According to DD-PBE0 on HSE06 geometries, Pt on Mg's site in MgO (space group Fm-3m) (charge +1, spin 1/2, about D4h symmetry) has a total net spin on magnesium atoms of 0.01 electrons, a total net spin on oxygen atoms of 0.36 electrons and a total net spin on platinum atoms of 0.63 electrons.